With r²SCAN, we obtain for Y₃ScO₆ (R-3) a computed bandgap of 5.20 eV.

Calculations on a random mixed crystal of YAl₀.₂₅V₀.₇₅O₃ (Pnma) with HSE yield a computed bandgap of 2.54 eV.

Calculations on LaPdAs (P6₃/mmc) with r²SCAN yield a computed bandgap of 0.00 eV.

With HSE, we obtain for a random mixed crystal of LaSc₀.₇₅V₀.₂₅O₃ (Pnma) a computed bandgap of 2.96 eV.

Calculations on a random alloy of Cd0.75Zn0.25Se (P63mc) with HSE yield a computed bandgap of 1.74 eV.

Calculations on a random alloy of YV0.5As0.5O4 (I41/amd) with HSE yield a computed bandgap of 4.99 eV.

Calculations on Hg₂(H₄TeO₆)(H₆TeO₆)·2H₂O (P-1) with r2SCAN+rVV10 yield a computed bandgap of 3.47 eV.

With r²SCAN, we obtain for naldrettite (Pd₂Sb) a computed bandgap of 0.00 eV.

Calculations on a random mixed crystal of CdSiP₀.₇₅As₁.₂₅ (I-42d) with HSE yield a computed bandgap of 1.80 eV.

Calculations on a random mixed crystal of BaGe₀.₇₅Si₀.₂₅O₃ (P2₁2₁2₁) with HSE yield a computed bandgap of 5.57 eV.

With r²SCAN, we obtain for BaPdSi3 (I4mm) a computed bandgap of 0.00 eV.

With HSE, we obtain for a random mixed crystal of Lu₀.₂₀₈La₁.₇₉₂O₃ (Ia-3) a computed bandgap of 4.88 eV.